Calculated properties

MACE-MPA-0 (machine-learned potential) run on TaPdZn2 [P4/mmm], neutral antisite Zn on the Ta sublattice (Zn_{Ta}), 32-site supercell, all Δμ = 0 relative to the elemental phases finished: formation enthalpy = 0.24 eV
r²SCAN run on Ga6PAs3Sb2 [C222], neutral interstitial O (O_{i}), 24-site supercell, all Δμ = 0 relative to the elemental phases finished: formation enthalpy = -1.64 eV
GGA-PBEsol run on Pb5CdSe3Te3 [P1], neutral Te-on-Pb antisite (next to 5 Se and 1 Te), 24-atom cell, from the pure elements finished: formation enthalpy = 1.52 eV
r²SCAN run on Zr3Ni4Si2 [P31m], neutral Zr monovacancy (V_{Zr}), 27-site supercell, all Δμ = 0 relative to the elemental phases finished: formation enthalpy = 3.81 eV
MACE-MPA-0 (machine-learned potential) run on Sr3Nb4O12 [Im-3], neutral Sr-on-Nb antisite, 38-atom cell, from the pure elements finished: formation enthalpy = 0.32 eV
r2SCAN+SOC run on Sr3TaTi2O9 [P-3m1], neutral antisite Ta on the Ti sublattice (Ta_{Ti}), 45-site supercell, all Δμ = 0 relative to the elemental phases (remark: doubtful: it includes the strain energy of another functional's geometry) finished: formation enthalpy = 1.62 eV
PET-MAD-S 1.6 (machine-learned potential) run on Ca2Cu4Si3P [P4mm], neutral Si monovacancy (V_{Si}) (site 1 of 3), 30-site supercell, all Δμ = 0 relative to the elemental phases finished: formation enthalpy = 1.73 eV
r²SCAN run on MgRh2Pt [P4/mmm], neutral Pt vacancy, 32-atom cell, from the pure elements finished: formation enthalpy = 2.67 eV